DD-PBE0 run on MgBeZn2O4 [No. 121] finished: theoretical lowest direct bandgap = 4.769 eV
HSE06 run on La3As2Bi [No. 164], on the lattice of Y3As2Bi finished: lowest optical phonon frequency at Γ (imaginary shown as negative) = 92.62 1/cm
PBEsol run on Na2CuSbS4 [No. 121] (remark: doubtful) finished: direction-averaged hole mass mh (harmonic mean) = 0.792 m₀
HSE06 run on BaRaCaSO6 [No. 216] finished: theoretical electronic band gap = 4.85 eV
SevenNet-l3i5 (machine-learned potential) run on TiNb2Mn3 [No. 123] (remark: without LO-TO splitting) finished: ω_max(Γ) = 294 1/cm
HSE06+D3(BJ) run on CB4Cl6O [No. 160] (remark: without LO-TO splitting) finished: ω_max(Γ) = 2255 1/cm
PBEsol run on ZrRuIrSi2 [No. 119] finished: bulk elastic modulus = 215 GPa
PBEsol run on Nb3Mo2Co [P4/mmm] finished: V/N = 15.5 Å³ per atom
PBEsol run on MgZn5Se2Te4 [P3m1] finished: formation energy = -0.56 eV/atom
r2SCAN run on TiNbAu [No. 129], at 8 GPa finished: a = 3.282 Å, unit cell dimension c = 9.170 Å, volumetric mass density = 11.36 g/cm3, average nearest-neighbor distance = 2.726 Å, smallest first-neighbour distance of niobium = 2.763 Å, longest Nb–X distance (X = first-shell neighbor) = 3.282 Å
vdW-DF-cx run on K4IBrCl2F4 [No. 38] finished: theoretical electronic band gap = 2.10 eV
HSE06 run on PdSn2 [No. 225], -1.5% uniaxial strain along [001] finished: electronic density of states near the Fermi level (within about 0.2 eV) = 0.322 states/eV per atom, average Fermi velocity = 11.48 10⁵ m/s, E(ε) − E(0) = 0.499 meV per atom, uniaxial stress (tension positive) = -0.681 GPa
r2SCAN run on PdAuO2 [No. 194] finished: electronic density of states near the Fermi level (within about 0.2 eV) = 0.644 states/eV per atom
PBEsol run on Ni2Ge [No. 189] finished: V/N = 11.6 Å³ per atom
PBEsol run on Rb2SeF4Br2 [No. 139] (remark: doubtful) finished: electron effective mass m* = 0.55 m₀
SOGGA run on MgNbGa2 [No. 123] finished: elastic constant C13 = 91.22 GPa, elastic constant C33 = 184.7 GPa, elastic constant C44 = 81.58 GPa, Hill-averaged Poisson ratio = 0.274, longitudinal sound velocity vl (polycrystalline) = 5.421 km s⁻¹, aggregate shear-wave velocity VS = 3.026 km s⁻¹
MACE-MPA-0 (machine-learned potential) run on GdRu2 [No. 227], on the lattice of GdFe2 (remark: without LO-TO splitting) finished: ω_max(Γ) = 333 1/cm
r2SCAN run on Sr2MgBN3 [No. 123] finished: direction-averaged hole mass mh (harmonic mean) = 0.891 m₀
HSE06 run on CaCdSn3O8 [No. 8], on the lattice of SrCaSn3O8 finished: theoretical electronic band gap = 3.33 eV
HSE06 run on Hf3ZrN4 [P4/mmm] (remark: without LO-TO splitting) finished: ω_max(Γ) = 529 1/cm
rVV10 run on NiC2N2S2 [No. 2] finished: formation energy = 0.08 eV/atom; vs expt.: NiC2N2S2 (C2/m): formation enthalpy 22.8 kcal/mol (298 K)
HSE06 run on PbSn [No. 166], -2% uniaxial strain along [1-100] finished: V/N = 38.2 Å³ per atom
r2SCAN+SOC run on CsIn3Br4 [No. 65] (remark: doubtful) finished: electron effective mass m* = 0.38 m₀
PBEsol+DMFT run on TiAgAl2 [No. 187] finished: largest persistent d-electron local moment in the paramagnet = 0.199 μ_B, largest instantaneous d-shell magnetic moment = 1.658 μ_B, quasiparticle mass enhancement factor m*/mb = 1.175
r2SCAN run on Al3P2As [P63mc] finished: V/N = 21.3 Å³ per atom
LDA run on PbRhF6 [No. 148] (remark: doubtful: it includes the strain energy of another functional's geometry) finished: formation energy = -1.99 eV/atom
r2SCAN run on Sb2AlNAs2 [No. 156] finished: V/N = 24.2 Å³ per atom
PET-MAD-S 1.6 (machine-learned potential) run on Ca2CdNSb [P4/mmm] finished: bulk elastic modulus = 64 GPa
PET-OMat-S (machine-learned potential) run on InAl5P4As2 [No. 156] (remark: without LO-TO splitting) finished: ω_max(Γ) = 447 1/cm
r2SCAN+D4 run on ZnInGaS4 [No. 82], on the lattice of ZnInGaSe4 finished: theoretical lowest direct bandgap = 1.792 eV
r2SCAN run on Na4Ag2BrCl5 [No. 65] finished: direction-averaged hole mass mh (harmonic mean) = 0.657 m₀, maximum phonon frequency at Γ (simulation cell) = 189.0 1/cm, formation energy referenced to the I4/mmm phases of Na2AgCl3 and Na2AgBr3 = -3.444 meV per atom
r2SCAN run on BaSr2CaTe4 [No. 10], +1% biaxial strain in the (100) plane, other dimensions held (remark: without LO-TO splitting) finished: ω_max(Γ) = 162 1/cm